| compound | functional | interatomic distance R(Cu-Si) of the newly created bond in the first product [angstrom] | Cu–Si Mayer bond order in the first product (new bond) | first product's Hirshfeld charge on copper [e] | r(Si–I) for the bond formed in the second product [angstrom] | BO_Mayer(Si–I) of the new bond in product 2 | Hirshfeld charge on Si in the second product [e] |
|---|---|---|---|---|---|---|---|
| the gas-phase silylation CuI + Si2H6 → Cu(SiH3) + SiH3I | ωB97X-D3(BJ) | 2.25 | 1.07 | 0.23 | 2.42 | 1.14 | 0.28 |